| crystal | symmetry | case | functional | remark | result |
|---|---|---|---|---|---|
| Os | P63/mmc | Hf on Os's site at the I2 stacking fault on (0001) | DFT-r2SCAN | not checked against measurements | segregation energy at the site closest to the fault plane (negative = bound) -0.681 eV |
| SiC | F-43m | Ge_Si at the (111) CTB, rotation-type twin, total supercell charge 0 | HSE06 on r2SCAN geometries | not checked against measurements | segregation energy at the site closest to the fault plane (negative = bound) -0.018 eV |
| NiAl | Pm-3m | magnesium on a nickel site at an antiphase domain boundary lying on (110), 1/2[1-11] translation, with the structure then moved off ideal parallel to the fault plane | PBEsol on r2SCAN geometries | not checked against measurements | segregation energy at the site closest to the fault plane (negative = bound) -0.429 eV |
| Ir | Fm-3m | manganese on the iridium sublattice at the γus configuration for (111) slip by 1/6[11-2] | RPBE on r2SCAN geometries | not checked against measurements | segregation energy at the site closest to the fault plane (negative = bound) -0.058 eV |
| Ru | P6_3/mmc | tungsten on the ruthenium sublattice at the γus configuration for (0001) slip by 1/3[1-100] | DFT-r2SCAN | not checked against measurements; the reference site may not be converged | segregation energy at the site closest to the fault plane (negative = bound) -0.108 eV; Δγ per 1% of sites (dilute random solution estimate) -6.8 mJ/m² |
| Cu | Fm-3m | Cl on Cu's site at the coherent twin boundary on (111) | PBEsol on r2SCAN geometries | not checked against measurements | segregation energy at the site closest to the fault plane (negative = bound) -0.051 eV; E_seg at the most stable site near the fault, negative for binding -0.062 eV |
| Nb | Im-3m | copper on the niobium sublattice at the γus configuration for (110) slip by 1/2[1-11] | DFT-r2SCAN | not checked against measurements | segregation energy at the site closest to the fault plane (negative = bound) -0.022 eV; Δγ per 1% of sites (dilute random solution estimate) 3.6 mJ/m² |
| GaSb | F-43m | boron on a gallium site at an antiphase domain boundary lying on (110), q = 0 | r2SCAN (VASP) | not checked against measurements | segregation energy at the site closest to the fault plane (negative = bound) -0.230 eV |
| InN | P6_3mc | Zn substituting for In at the I1 intrinsic stacking fault on (0001), q = -1 | HSE06 on r2SCAN geometries | not checked against measurements | dopant segregation energy at the site closest to the fault plane, taken from the side of the polar fault with the lower dopant energy, negative values meaning segregation is favored 0.091 eV; dopant segregation energy at the most favorable site near the fault, taken from the side of the polar fault with the lower dopant energy, negative values meaning segregation is favored -0.004 eV |
| substitutional Ge at the Si site 0.6 Å below the Co/Si-terminated CoSi(100) surface | - | - | RPBE on rescaled rev-vdW-DF2 geometries | the same calculation in rev-vdW-DF2 missed its lab check on pure metals | segregation energy relative to the equivalent site 4.4 Å below the surface (negative if this site is favored) -0.47 eV |
| Ag | Fm-3m | Ru_Ag at the (111) CTB | DFT-r2SCAN | not checked against measurements | segregation energy at the site closest to the fault plane (negative = bound) 0.101 eV; E_seg at the most stable site near the fault, negative for binding 0.013 eV |
| AlN | F-43m | Ge_Al at the (111) intrinsic stacking fault, q = +1 | r2SCAN (VASP) | not checked against measurements; uncertain by about 0.02 eV from the potential step across the fault | dopant segregation energy at the site closest to the fault plane, taken from the side of the polar fault with the lower dopant energy, negative values meaning segregation is favored 0.308 eV; dopant segregation energy at the most favorable site near the fault, taken from the side of the polar fault with the lower dopant energy, negative values meaning segregation is favored 0.088 eV |